Relaxed structures from a DFT study of In on As's site near the interface of HfO2 on In-terminated InAs(001)

They can include metastable forms and reference structures, such as a clean host or a free molecule. Learned potentials proposed many of the starting structures, and made any amorphous part.

A periodic cell (As39H2Hf42In49O95, charge +4), relaxed in r2SCAN:
227
Lattice="12.2171 0 0 0 12.2171 0 -0.5656 0.4822 28.2393" pbc="T T T"
O 0.807 0.761 0.039
In 11.959 2.756 0.168
In 8.579 6.862 0.389
In 9.301 11.911 0.422
In 2.853 0.179 0.638
In 2.768 6.545 0.738
As 7.24 4.836 1.537
As 1.179 4.632 1.641
As 10.635 7.958 1.578
As 7.374 10.778 1.774
As 10.364 1.616 1.851
As 4.577 1.688 1.929
As 4.532 8.053 1.865
As 1.32 10.714 1.958
In 8.776 3.338 3.048
In 2.854 3.253 3.141
In 11.953 6.271 3.114
In 5.905 6.289 3.244
In 9.029 9.289 3.205
In 12.021 0.126 3.304
In 5.89 12.225 3.37
In 2.87 9.297 3.456
As 1.381 1.692 4.758
As 10.443 4.642 4.757
As 4.269 4.85 4.766
As 1.257 7.691 4.82
As 7.432 7.812 4.796
As 10.458 10.836 4.827
As 7.487 1.747 4.86
As 4.401 10.814 5.002
In 5.419 2.917 6.018
In 9.279 6.595 6.102
In -0.091 3.191 6.312
In 12.023 9.316 6.314
In 2.796 0.157 6.376
In 2.748 6.245 6.417
In 5.975 9.301 6.444
In 8.964 12.274 6.41
In 8.475 3.648 6.782
As 10.575 1.633 7.853
As 4.36 7.769 7.877
As 1.34 10.785 7.879
As 4.269 1.686 7.975
As 1.245 4.76 7.962
As 10.546 7.829 7.97
As 7.455 10.822 7.993
In 5.843 12.341 9.417
In 2.759 3.261 9.491
In 2.858 9.304 9.483
In 8.98 9.285 9.524
In -0.155 12.23 9.477
In -0.176 6.329 9.552
In 9.245 3.045 9.654
In 5.545 6.58 9.835
As 7.372 1.738 10.823
As 1.241 1.675 10.939
As 10.431 4.868 11.041
As 10.605 10.702 11.029
As 4.39 10.818 10.989
As 4.209 4.787 11.107
As 7.43 7.809 11.1
As 1.324 7.862 11.096
In 8.879 12.256 12.232
In 5.978 3.342 12.408
In 2.8 12.361 12.425
In 11.921 3.189 12.476
In 8.871 6.275 12.725
In 5.935 9.413 12.683
In 2.718 6.357 12.767
In -0.031 9.384 12.849
As 4.486 1.674 13.69
As 10.177 1.689 13.743
As 7.738 10.784 14.002
As 1.236 4.568 14.092
As 7.32 4.702 14.204
As 10.58 7.647 14.197
As 4.271 7.985 14.201
As 1.483 11.097 14.286
In 6.003 12.359 15.141
In 3.127 3.17 15.302
In 11.752 0.445 15.368
In 5.578 6.147 15.533
In 8.512 2.709 15.554
In 11.506 5.535 15.557
In 9.503 9.291 15.933
In 3.222 9.753 15.992
O 10.052 4.132 16.146
O 3.903 4.949 16.072
O 11.079 10.778 16.054
O 5.133 10.821 16.225
O 6.692 1.719 16.436
O 2.754 1.693 16.635
O -0.128 2.027 16.777
H 8.054 9.349 16.854
O 9.457 1.669 17.188
O 1.567 9.261 17.322
O 10.85 8.37 17.551
O 11.782 5.373 17.699
O 5.613 6.363 17.663
O 8.43 6.563 17.656
O 4.134 9.058 17.826
Hf -0.234 10.154 17.77
Hf 10.713 3.227 17.851
Hf 1.462 1.703 18.036
Hf 3.865 5.318 18.099
Hf 5.688 10.375 18.187
Hf 5.838 1.839 18.286
O 4.694 3.385 18.295
O 0.781 11.953 18.275
Hf 10.227 6.712 18.527
O 7.534 11.408 18.534
O 4.916 12.303 18.491
O 2.28 3.932 18.562
O 10.112 10.887 18.621
O 2.286 6.554 18.711
Hf 9.083 0.498 18.819
Hf 7.077 6.823 19.012
O 6.916 8.897 19.01
Hf 2.585 8.683 19.108
O 0.115 3.092 19.206
O 9.748 4.614 19.16
O 7.563 2.048 19.26
Hf 0.771 5.175 19.456
O 10.03 2.141 19.648
O 2.589 1.293 19.693
O 0.466 9.627 19.69
Hf 8.633 9.97 19.745
O 2.896 10.613 19.751
O 9.023 7.784 19.875
O 11.759 6.885 19.972
O 4.362 5.13 20.069
O 7.232 5.085 20.086
Hf 3.468 3.236 20.243
O 4.333 7.92 20.197
O 5.335 10.465 20.242
Hf 8.467 3.513 20.332
O 5.05 1.919 20.414
Hf 1.231 11.518 20.428
Hf 4.242 12.141 20.454
O 11.724 12.53 20.559
O 8.987 11.861 20.764
O 2.142 4.931 21.01
Hf 11.546 2.384 21.105
O 1.84 7.872 21.133
O 10.223 9.547 21.25
Hf -0.058 8.425 21.28
O -0.289 4.554 21.381
Hf 3.46 6.527 21.445
O 6.871 7.316 21.47
Hf 5.607 8.919 21.503
O 7.67 9.772 21.705
O 1.24 2.54 21.828
O 2.661 12.174 21.844
O 5.814 12.37 21.886
O 9.732 3.24 21.996
O 6.98 3.299 22.032
Hf 8.873 7.963 22.02
O 8.872 5.862 22.053
Hf 10.573 11.521 22.087
O 0.413 10.477 22.175
O 3.738 2.927 22.283
Hf 6.891 5.323 22.319
O 4.992 5.631 22.547
Hf 5.518 1.984 22.583
O 10.852 7.452 22.65
O 11.211 1.169 22.71
Hf 10.57 5.12 22.797
O 4.218 8.089 22.793
Hf 1.417 4.481 22.895
Hf 7.165 11.419 23.122
Hf 2.329 1.467 23.216
O 5.585 10.138 23.227
O 2.738 5.885 23.36
O 9.043 12.278 23.429
O 0.092 5.672 23.829
Hf 9.854 1.976 23.952
O 8.607 8.072 23.985
O 10.851 10.632 24.043
O 4.087 1.084 24.122
O 6.685 1.065 24.084
O 11.126 3.535 24.114
O 1.911 3.172 24.329
O 1.021 0.453 24.358
O 6.857 5.371 24.35
Hf 0.745 10.615 24.355
Hf 4.537 6.167 24.467
Hf 4.273 9.296 24.554
O 9.838 5.753 24.678
O 0.397 8.61 24.684
O 2.756 10.624 24.747
Hf 10.6 7.856 24.8
O 8.399 3.044 24.869
O 7.766 10.549 24.94
O 5.765 7.854 25.072
O 3.209 7.688 25.282
O 10.619 0.979 25.529
O 4.154 4.593 25.541
Hf 9.609 11.223 25.623
Hf 11.591 4.844 25.701
Hf 7.488 8.613 25.708
Hf 8.255 4.912 25.843
Hf 7.033 1.848 25.903
O 9.724 9.162 26.048
O 5.085 10.516 26.037
Hf 3.954 12.314 25.997
Hf 1.357 7.403 26.076
O 1.374 5.374 26.18
O 11.532 6.852 26.249
Hf 0.312 1.01 26.276
Hf 2.496 3.691 26.287
O 0.215 11.127 26.312
O 0.28 3.146 26.546
O 8.19 0.492 26.645
O 2.413 1.418 26.564
O 8.108 6.785 26.601
O 5.253 1.463 26.729
O 6.946 3.666 26.936
O 10.047 4.344 26.967
H 2.93 6.699 27.416
O 1.027 8.467 27.741
O 6.923 8.924 27.67
O 10.079 11.194 27.665
O 3.574 11.534 27.875
O 3.252 3.97 28.06
In -0.413 10.022 28.108
In 5.241 3.53 28.186
In 5.181 10.113 28.177

A periodic cell (As39H2Hf42In49O95, charge +4), relaxed in r2SCAN:
227
Lattice="12.2171 0 0 0 12.2171 0 -0.5656 0.4822 28.2393" pbc="T T T"
O 0.816 0.745 0.039
In 11.973 2.74 0.18
In 8.596 6.856 0.387
In 9.309 11.889 0.431
In 2.859 0.159 0.635
In 2.79 6.52 0.725
As 1.212 4.627 1.648
As 7.288 4.816 1.559
As 10.667 7.92 1.578
As 7.373 10.746 1.781
As 4.599 1.647 1.918
As 10.357 1.612 1.852
As 4.53 8.054 1.859
As 1.323 10.707 1.964
In 2.86 3.183 3.118
In 8.785 3.316 3.128
In 11.93 6.199 3.141
In 5.909 6.289 3.2
In 9.098 9.307 3.178
In 12.015 0.122 3.303
In 5.983 12.267 3.4
In 2.874 9.29 3.457
As 10.46 4.636 4.737
As 1.369 1.695 4.778
As 7.511 1.691 4.836
As 4.333 4.817 4.828
As 1.254 7.681 4.793
As 7.431 7.794 4.848
As 10.462 10.836 4.86
As 4.403 10.84 4.954
In 5.57 2.836 6.074
In 9.352 6.505 6.104
In 12.07 3.201 6.305
In 12.036 9.295 6.314
In 8.963 0.122 6.405
In 2.806 0.154 6.367
In 2.696 6.237 6.409
In 5.967 9.399 6.444
In 6.353 5.793 6.852
As 10.58 1.633 7.838
As 4.355 7.788 7.873
As 1.349 10.779 7.872
As 4.262 1.682 7.979
As 1.234 4.737 7.965
As 10.536 7.829 7.968
As 7.485 10.851 8
In -0.178 12.265 9.426
In 5.848 12.352 9.416
In 2.752 3.249 9.498
In -0.189 6.317 9.541
In 8.996 9.301 9.528
In 2.811 9.351 9.546
In 9.294 2.984 9.624
In 5.557 6.581 9.883
As 7.377 1.76 10.809
As 1.243 1.656 10.94
As 10.412 4.85 11.019
As 10.625 10.719 11.021
As 4.415 10.818 11.002
As 4.2 4.78 11.111
As 1.312 7.839 11.104
As 7.449 7.826 11.109
In 8.882 12.264 12.218
In 5.986 3.345 12.409
In 2.804 12.361 12.431
In 11.922 3.186 12.463
In 8.881 6.264 12.722
In 5.949 9.411 12.706
In 2.72 6.351 12.781
In -0.035 9.391 12.848
As 4.498 1.671 13.689
As 10.184 1.686 13.742
As 7.758 10.793 14.001
As 1.236 4.557 14.089
As 7.328 4.699 14.207
As 10.588 7.639 14.194
As 4.277 7.98 14.207
As 1.49 11.092 14.288
In 6.013 12.356 15.143
In 3.132 3.162 15.301
In 11.755 0.439 15.369
In 5.585 6.14 15.537
In 8.519 2.701 15.555
In 11.511 5.526 15.557
In 9.511 9.282 15.933
In 3.227 9.752 15.994
O 10.056 4.125 16.149
O 3.907 4.942 16.07
O 11.087 10.77 16.053
O 5.143 10.815 16.222
O 6.7 1.715 16.438
O 2.757 1.684 16.631
O -0.122 2.021 16.777
H 8.053 9.336 16.839
O 9.465 1.659 17.188
O 1.573 9.252 17.323
O 10.855 8.361 17.548
O 11.788 5.364 17.699
O 5.618 6.354 17.665
O 8.435 6.554 17.657
O 4.141 9.054 17.824
Hf -0.228 10.146 17.771
Hf 10.719 3.219 17.853
Hf 1.468 1.695 18.035
Hf 3.869 5.308 18.099
Hf 5.697 10.368 18.186
Hf 5.845 1.832 18.289
O 4.699 3.376 18.292
O 0.786 11.945 18.274
Hf 10.232 6.703 18.527
O 7.542 11.399 18.532
O 4.923 12.295 18.491
O 2.285 3.923 18.561
O 10.118 10.877 18.619
O 2.293 6.545 18.711
Hf 9.09 0.489 18.82
Hf 7.082 6.814 19.015
O 6.923 8.889 19.011
Hf 2.592 8.675 19.108
O 0.121 3.084 19.207
O 9.755 4.606 19.161
O 7.571 2.039 19.262
Hf 0.776 5.166 19.457
O 10.037 2.133 19.649
O 2.596 1.284 19.692
O 0.472 9.619 19.69
Hf 8.64 9.962 19.746
O 2.902 10.604 19.751
O 9.03 7.775 19.875
O 11.766 6.877 19.971
O 4.368 5.12 20.067
O 7.237 5.074 20.085
Hf 3.473 3.227 20.244
O 4.341 7.91 20.193
O 5.342 10.458 20.241
Hf 8.474 3.505 20.334
O 5.057 1.912 20.414
Hf 1.237 11.509 20.429
Hf 4.248 12.133 20.454
O 11.73 12.521 20.559
O 8.996 11.852 20.763
O 2.148 4.921 21.008
Hf 11.553 2.374 21.107
O 1.848 7.863 21.131
Hf -0.051 8.416 21.281
O 10.231 9.537 21.25
O -0.283 4.544 21.384
Hf 3.468 6.517 21.442
O 6.88 7.305 21.468
Hf 5.616 8.91 21.5
O 7.678 9.763 21.705
O 1.248 2.531 21.826
O 2.667 12.167 21.843
O 5.82 12.362 21.887
O 9.739 3.229 21.999
O 6.987 3.29 22.033
Hf 8.881 7.952 22.018
O 8.881 5.85 22.051
Hf 10.58 11.512 22.088
O 0.419 10.468 22.175
O 3.745 2.918 22.284
Hf 6.9 5.313 22.322
O 5 5.621 22.544
Hf 5.525 1.975 22.587
O 11.218 1.16 22.712
O 10.86 7.441 22.65
Hf 10.576 5.108 22.801
O 4.225 8.079 22.787
Hf 1.424 4.473 22.896
Hf 7.17 11.411 23.125
Hf 2.335 1.459 23.217
O 5.592 10.127 23.223
O 2.743 5.878 23.355
O 9.049 12.269 23.426
O 0.098 5.66 23.833
Hf 9.859 1.964 23.955
O 8.613 8.058 23.983
O 10.857 10.625 24.046
O 4.093 1.074 24.12
O 6.692 1.055 24.088
O 11.132 3.524 24.119
O 1.914 3.163 24.33
O 1.029 0.443 24.359
O 6.867 5.358 24.35
Hf 0.751 10.605 24.356
Hf 4.54 6.157 24.462
Hf 4.279 9.284 24.548
O 9.844 5.74 24.68
O 0.401 8.599 24.683
O 2.762 10.611 24.74
Hf 10.606 7.842 24.8
O 8.406 3.029 24.877
O 7.772 10.537 24.94
O 5.77 7.842 25.068
O 3.212 7.678 25.272
O 10.625 0.965 25.531
O 4.159 4.579 25.527
Hf 9.615 11.21 25.628
Hf 11.598 4.83 25.707
Hf 7.494 8.599 25.703
Hf 8.262 4.896 25.848
Hf 7.037 1.832 25.913
O 9.727 9.148 26.047
O 5.092 10.502 26.031
Hf 3.959 12.301 25.993
Hf 1.364 7.391 26.073
O 1.382 5.363 26.186
Hf 0.319 1.002 26.276
Hf 2.509 3.681 26.29
O 11.539 6.84 26.251
O 0.229 11.116 26.315
O 2.422 1.409 26.566
O 0.288 3.135 26.553
O 8.114 6.771 26.602
O 8.196 0.475 26.655
O 5.261 1.431 26.727
O 6.947 3.654 26.942
O 10.056 4.335 26.973
H 2.96 6.704 27.401
O 1.039 8.451 27.741
O 6.93 8.907 27.665
O 10.091 11.177 27.667
O 3.579 11.514 27.872
O 3.272 3.987 28.054
In -0.396 10.012 28.111
In 5.257 3.551 28.218
In 5.195 10.103 28.167

A periodic cell (As39H2Hf42In49O95, charge +3, net moment 1 μB), relaxed in r2SCAN:
227
Lattice="12.2171 0 0 0 12.2171 0 -0.5656 0.4822 28.2393" pbc="T T T"
O 0.821 0.765 0.039
In 5.866 3.206 0.077
In 11.973 2.764 0.185
In 8.627 6.906 0.387
In 9.31 11.938 0.416
In 2.867 0.179 0.644
In 2.783 6.552 0.727
As 1.19 4.654 1.625
As 7.334 4.895 1.612
As 10.674 7.994 1.582
As 7.375 10.837 1.776
As 10.366 1.63 1.862
As 4.585 1.712 1.92
As 4.539 8.06 1.855
As 1.333 10.731 1.972
In 2.841 3.26 3.135
In 8.863 3.384 3.149
In 11.964 6.278 3.132
In 9.055 9.344 3.19
In 12.027 0.142 3.32
In 5.93 6.344 3.276
In 5.946 0.105 3.413
In 2.903 9.322 3.461
As 4.261 4.87 4.749
As 1.385 1.706 4.774
As 10.521 4.718 4.752
As 1.281 7.72 4.808
As 7.467 7.887 4.766
As 10.454 10.869 4.845
As 7.518 1.852 4.954
As 4.431 10.857 4.99
In 5.324 2.894 6.003
In 9.095 6.455 6.162
In 12.083 3.201 6.302
In 11.991 9.29 6.308
In 2.772 0.128 6.379
In 8.986 0.123 6.441
In 2.736 6.252 6.416
In 5.994 9.327 6.427
In 8.044 3.946 7.077
As 10.613 1.63 7.881
As 4.388 7.762 7.856
As 10.502 7.78 7.912
As 1.335 10.742 7.879
As 4.25 1.652 7.988
As 1.24 4.753 7.955
As 7.479 10.831 7.989
In 5.86 12.324 9.426
In 2.749 3.254 9.486
In 11.991 6.31 9.525
In 2.865 9.271 9.474
In 9.01 9.265 9.493
In -0.151 12.233 9.45
In 9.135 3.008 9.582
In 5.576 6.557 9.807
As 1.254 1.65 10.943
As 7.388 1.654 10.892
As 10.396 4.803 10.998
As 10.634 10.676 11.014
As 4.394 10.789 10.983
As 4.234 4.767 11.088
As 1.317 7.82 11.073
As 7.45 7.795 11.084
In 8.915 12.188 12.261
In 11.909 3.168 12.442
In 5.986 3.308 12.403
In 2.813 12.339 12.421
In 8.895 6.242 12.693
In 2.722 6.329 12.743
In 5.94 9.379 12.669
In -0.02 9.352 12.826
As 4.486 1.656 13.697
As 10.184 1.668 13.745
As 7.735 10.738 14.022
As 1.226 4.548 14.069
As 7.326 4.689 14.192
As 10.578 7.633 14.191
As 4.267 7.963 14.191
As 1.488 11.072 14.276
In 6.011 12.343 15.139
In 3.113 3.159 15.29
In 11.772 0.433 15.36
In 8.516 2.7 15.543
In 11.509 5.525 15.547
In 5.58 6.127 15.52
In 9.492 9.294 15.909
In 3.223 9.74 15.982
O 10.055 4.124 16.143
O 3.899 4.935 16.064
O 11.077 10.774 16.053
O 5.134 10.812 16.227
O 6.694 1.704 16.437
O 2.743 1.687 16.632
O -0.133 2.019 16.78
H 8.096 9.332 16.912
O 9.451 1.669 17.191
O 1.565 9.257 17.321
O 10.857 8.364 17.551
O 11.782 5.369 17.696
O 5.613 6.354 17.654
O 8.429 6.557 17.655
Hf 10.71 3.222 17.848
O 4.131 9.053 17.823
Hf -0.241 10.145 17.766
Hf 1.457 1.698 18.037
Hf 3.86 5.313 18.086
Hf 5.683 10.371 18.189
Hf 5.838 1.834 18.281
O 4.693 3.38 18.288
O 0.779 11.948 18.279
Hf 10.228 6.711 18.522
O 7.531 11.402 18.534
O 4.912 12.3 18.49
O 2.277 3.929 18.554
O 10.114 10.888 18.623
O 2.286 6.551 18.706
Hf 9.08 0.495 18.818
Hf 7.073 6.817 19.007
O 6.904 8.891 19.021
Hf 2.581 8.681 19.104
O 0.112 3.091 19.207
O 9.748 4.609 19.158
O 7.56 2.044 19.261
Hf 0.768 5.171 19.453
O 10.028 2.136 19.65
O 2.591 1.295 19.691
O 0.463 9.622 19.689
Hf 8.633 9.966 19.741
O 2.893 10.61 19.748
O 9.022 7.784 19.871
O 11.757 6.881 19.973
O 4.362 5.129 20.055
O 7.232 5.083 20.082
Hf 3.469 3.235 20.235
O 4.333 7.92 20.191
O 5.329 10.467 20.243
Hf 8.465 3.51 20.33
O 5.051 1.918 20.411
Hf 1.226 11.511 20.427
Hf 4.236 12.142 20.454
O 11.725 12.531 20.565
O 8.987 11.859 20.762
O 2.142 4.923 21
Hf 11.542 2.383 21.109
O 1.84 7.869 21.128
O 10.222 9.545 21.249
Hf -0.059 8.422 21.282
O -0.29 4.553 21.384
Hf 3.462 6.521 21.431
O 6.874 7.312 21.471
Hf 5.612 8.916 21.497
O 7.67 9.773 21.701
O 1.234 2.538 21.829
O 2.654 12.174 21.84
O 5.808 12.369 21.887
O 9.729 3.242 21.996
O 6.98 3.299 22.027
O 8.876 5.862 22.048
Hf 8.873 7.963 22.02
Hf 10.571 11.521 22.089
O 0.408 10.472 22.174
O 3.733 2.928 22.276
Hf 6.897 5.32 22.323
O 4.994 5.618 22.529
Hf 5.515 1.984 22.583
O 11.201 1.172 22.714
O 10.853 7.452 22.653
Hf 10.568 5.117 22.802
O 4.23 8.075 22.785
Hf 1.419 4.48 22.892
Hf 7.16 11.424 23.127
Hf 2.327 1.468 23.216
O 5.586 10.132 23.223
O 2.736 5.888 23.34
O 9.041 12.276 23.426
O 0.092 5.665 23.831
Hf 9.84 1.975 23.961
O 8.603 8.077 23.983
O 10.848 10.636 24.046
O 4.087 1.08 24.109
O 6.695 1.077 24.075
O 11.115 3.534 24.12
O 1.907 3.173 24.329
O 6.858 5.376 24.347
O 1.027 0.451 24.36
Hf 4.538 6.167 24.446
Hf 0.74 10.614 24.361
Hf 4.272 9.286 24.549
O 9.835 5.757 24.679
O 0.39 8.609 24.684
O 2.753 10.61 24.726
Hf 10.595 7.856 24.805
O 8.392 3.054 24.873
O 7.759 10.556 24.943
O 5.763 7.848 25.074
O 3.201 7.681 25.26
O 10.626 0.98 25.526
O 4.15 4.583 25.491
Hf 9.607 11.228 25.63
Hf 11.594 4.84 25.705
Hf 7.48 8.62 25.71
Hf 7.011 1.851 25.915
Hf 8.256 4.911 25.854
O 9.715 9.164 26.047
O 5.074 10.489 26.038
Hf 3.94 12.292 25.988
Hf 1.358 7.4 26.076
O 1.38 5.37 26.181
O 11.532 6.849 26.25
Hf 0.319 1.02 26.28
Hf 2.52 3.692 26.29
O 0.224 11.13 26.316
O 8.204 0.509 26.633
O 2.421 1.435 26.561
O 0.28 3.149 26.552
O 8.104 6.791 26.605
O 5.268 1.365 26.703
O 6.924 3.671 26.945
O 10.043 4.349 26.967
H 2.941 6.721 27.398
O 1.033 8.473 27.732
O 6.939 8.95 27.671
O 10.085 11.207 27.661
O 3.546 11.516 27.863
O 3.314 4.031 28.035
In -0.401 10.035 28.124
In 5.186 10.133 28.188

A periodic cell (As39H2Hf42In49O95, charge +3, net moment 1 μB), relaxed in r2SCAN:
227
Lattice="12.2171 0 0 0 12.2171 0 -0.5656 0.4822 28.2393" pbc="T T T"
O 0.809 0.75 0.034
In 5.871 3.235 0.123
In 11.969 2.756 0.194
In 8.617 6.892 0.39
In 9.288 11.889 0.438
In 2.855 0.164 0.633
In 2.771 6.526 0.74
As 10.665 7.971 1.597
As 1.194 4.627 1.663
As 7.346 4.89 1.651
As 7.358 10.769 1.798
As 10.339 1.621 1.85
As 4.578 1.675 1.899
As 4.543 8.031 1.863
As 1.327 10.723 1.979
In 11.926 6.239 3.147
In 2.872 3.221 3.163
In 8.811 3.315 3.207
In 9.045 9.285 3.231
In 12.001 0.137 3.304
In 5.909 6.313 3.317
In 5.954 0.095 3.407
In 2.895 9.295 3.453
As 1.362 1.7 4.766
As 10.468 4.695 4.775
As 4.301 4.801 4.797
As 1.271 7.693 4.795
As 10.447 10.857 4.847
As 7.45 1.739 4.886
As 7.483 7.79 4.863
As 4.426 10.835 4.959
In 5.607 3.043 6.222
In 2.803 0.149 6.335
In 12.078 3.223 6.293
In 9.22 6.428 6.269
In 12.04 9.322 6.28
In 8.945 0.146 6.387
In 2.761 6.24 6.384
In 5.995 9.334 6.421
As 10.581 1.648 7.827
In 7.333 4.774 7.821
As 4.365 7.79 7.848
As 4.243 1.665 7.949
As 1.256 4.76 7.946
As 10.573 7.858 7.943
As 1.352 10.786 7.856
As 7.478 10.851 7.979
In -0.168 12.273 9.413
In 5.847 12.364 9.387
In 2.766 3.249 9.467
In -0.17 6.343 9.514
In 2.856 9.318 9.482
In 9.006 9.302 9.492
In 9.278 3.075 9.553
In 5.601 6.533 9.748
As 7.389 1.792 10.772
As 1.246 1.67 10.925
As 10.44 4.87 11.016
As 10.628 10.728 11
As 4.403 10.829 10.971
As 4.214 4.804 11.073
As 7.438 7.814 11.063
As 1.327 7.866 11.083
In 8.899 12.283 12.186
In 5.979 3.358 12.378
In 2.808 12.369 12.409
In 11.931 3.185 12.45
In 8.881 6.283 12.69
In 2.727 6.371 12.746
In 5.928 9.417 12.655
In -0.029 9.401 12.82
As 4.496 1.684 13.672
As 10.18 1.7 13.732
As 7.744 10.804 13.951
As 1.239 4.576 14.07
As 7.327 4.71 14.183
As 10.589 7.653 14.174
As 4.283 7.987 14.191
As 1.492 11.102 14.271
In 6.008 12.363 15.121
In 3.127 3.172 15.282
In 11.76 0.449 15.353
In 8.51 2.719 15.541
In 11.509 5.539 15.543
In 5.587 6.145 15.524
In 9.519 9.285 15.918
In 3.224 9.76 15.979
O 11.086 10.784 16.044
O 10.054 4.139 16.137
O 3.906 4.949 16.058
O 5.142 10.828 16.213
O 6.693 1.716 16.428
O 2.744 1.699 16.619
O -0.131 2.028 16.771
H 8.047 9.377 16.798
O 9.454 1.679 17.178
O 1.566 9.264 17.314
O 10.847 8.373 17.539
O 8.428 6.569 17.649
O 11.783 5.377 17.69
O 5.612 6.364 17.655
Hf 10.712 3.232 17.842
O 4.133 9.068 17.813
Hf -0.233 10.162 17.764
Hf 1.461 1.71 18.029
Hf 3.862 5.316 18.084
Hf 5.689 10.381 18.178
Hf 5.839 1.838 18.278
O 4.695 3.383 18.281
O 0.779 11.956 18.271
O 2.278 3.932 18.548
Hf 10.225 6.714 18.52
O 7.533 11.415 18.524
O 4.91 12.304 18.484
O 10.109 10.886 18.606
O 2.288 6.556 18.701
Hf 9.083 0.501 18.808
Hf 7.075 6.827 19.007
O 6.92 8.904 18.995
O 9.747 4.618 19.15
Hf 2.585 8.687 19.099
O 0.113 3.097 19.2
O 7.563 2.05 19.252
Hf 0.768 5.175 19.45
O 10.03 2.145 19.639
O 2.594 1.301 19.682
O 0.462 9.628 19.683
Hf 8.633 9.976 19.743
O 2.893 10.615 19.744
O 9.023 7.788 19.867
O 11.758 6.887 19.964
O 4.362 5.13 20.051
O 7.233 5.088 20.075
Hf 3.47 3.236 20.234
O 4.335 7.924 20.182
O 5.334 10.47 20.233
Hf 8.464 3.516 20.325
O 5.053 1.919 20.407
Hf 1.226 11.515 20.429
Hf 4.239 12.145 20.451
O 11.727 12.535 20.558
O 8.997 11.866 20.745
O 2.14 4.925 20.994
Hf 11.541 2.385 21.105
O 1.84 7.874 21.118
O 10.222 9.549 21.243
Hf -0.06 8.426 21.278
O -0.293 4.556 21.379
Hf 3.461 6.525 21.425
O 6.873 7.319 21.461
Hf 5.61 8.922 21.497
O 7.67 9.78 21.7
O 1.234 2.539 21.822
O 2.655 12.178 21.833
O 5.804 12.37 21.89
O 9.726 3.243 21.989
O 6.978 3.301 22.022
O 8.875 5.865 22.043
Hf 8.873 7.967 22.017
Hf 10.568 11.524 22.087
O 0.406 10.473 22.171
O 3.734 2.928 22.273
Hf 6.897 5.321 22.322
O 4.995 5.626 22.522
Hf 5.514 1.983 22.588
O 10.853 7.455 22.648
O 11.199 1.174 22.709
Hf 10.564 5.114 22.802
O 4.221 8.078 22.775
Hf 1.417 4.48 22.888
Hf 7.151 11.426 23.145
Hf 2.324 1.47 23.217
O 5.581 10.129 23.223
O 2.734 5.889 23.329
O 9.033 12.277 23.408
O 0.088 5.66 23.828
Hf 9.832 1.97 23.959
O 8.6 8.072 23.979
O 10.841 10.637 24.043
O 4.082 1.075 24.106
O 6.691 1.075 24.083
O 11.107 3.529 24.118
O 1.898 3.172 24.326
O 6.858 5.366 24.343
O 1.026 0.446 24.358
Hf 4.532 6.158 24.441
Hf 0.731 10.609 24.365
Hf 4.264 9.275 24.546
O 9.831 5.751 24.678
O 0.386 8.605 24.689
O 2.746 10.6 24.722
Hf 10.592 7.847 24.804
O 8.387 3.042 24.88
O 7.759 10.552 24.949
O 5.761 7.837 25.062
O 3.197 7.669 25.259
O 10.618 0.972 25.521
O 4.146 4.565 25.467
Hf 9.607 11.22 25.642
Hf 11.591 4.833 25.705
Hf 7.475 8.607 25.709
Hf 7.007 1.839 25.934
Hf 8.251 4.898 25.859
O 9.712 9.153 26.045
O 5.068 10.471 26.034
Hf 3.93 12.274 25.985
Hf 1.354 7.393 26.084
O 1.379 5.364 26.178
Hf 0.314 1.021 26.276
Hf 2.524 3.687 26.293
O 11.53 6.841 26.25
O 0.213 11.127 26.314
O 8.202 0.495 26.65
O 2.418 1.432 26.56
O 0.276 3.144 26.557
O 8.098 6.779 26.605
O 5.269 1.321 26.698
O 6.914 3.663 26.953
O 10.039 4.344 26.964
H 2.925 6.725 27.401
O 1.025 8.463 27.744
O 6.929 8.927 27.664
O 10.081 11.187 27.67
O 3.528 11.49 27.854
O 3.327 4.063 28.022
In -0.397 10.031 28.133
In 5.177 10.113 28.186
